Calculated properties

* stannite Ag2CdSnS4, point defect Bi_S, 1 in 16: RS-DDH computed gap between filled and empty levels 0.000 eV
* orthorhombic CuHg2InS4 in Pmn2_1: r²SCAN-L computed gap between filled and empty levels 0.000 eV
* Mg3CrN4 in Pmn21, Si substituting for N (site 1 of 3), 6.25% Si: HSE computed gap between filled and empty levels 1.098 eV, net spin moment of the cell 1 μB, largest spin moment on one atom 0.984 μB
* monoclinic Bi8Se3 in C2/m, point defect S_Se (6-fold site), 1 in 9: r²SCAN+D3(BJ) computed gap between filled and empty levels 0.000 eV
* orthorhombic CuSbS in Pnma, point defect Nb_Sb, 1 in 8: r²SCAN computed gap between filled and empty levels 0.000 eV
* beta-PbO2, point defect Mg_Pb, 12.5% Mg: BEEF-vdW computed gap between filled and empty levels 0.000 eV
* hexagonal TlBr in P6_3/mmc, point defect Hg_Tl, 1 in 18: evGW0@r²SCAN computed gap between filled and empty levels 1.631 eV
* trigonal In2Ga4PAs5 in P3m1, point defect Pb_In (next to 1 As and 3 P), 12.5% Pb: HSE (remark: doubtful: the run may have ended in a false, metastable or unconverged electronic or spin state) computed gap between filled and empty levels 0.000 eV, net spin moment of the cell 0.000 μB, largest spin moment on one atom 0.000 μB
* monoclinic HfVO4 in P2/c, neutral point defect v_O (4-fold site), 24-atom cell: SCAN0 computed gap between filled and empty levels 1.833 eV, net spin moment of the cell 4 μB, largest spin moment on one atom 1.643 μB
* tetragonal Ba3Ti2S7 in I4/mmm, point defect Cl_S (site 3 of 3), 1 in 14: GGA-PBEsol computed gap between filled and empty levels 0.000 eV
* ZrSn3S7Se in P1, neutral S vacancy (site 1 of 7), 24-atom cell: r²SCAN+D3(BJ) computed gap between filled and empty levels 0.000 eV
* trigonal YLuN2 in P-3m1, point defect S_N (next to 6 Y), 5.56% S: SG4 computed gap between filled and empty levels 0.000 eV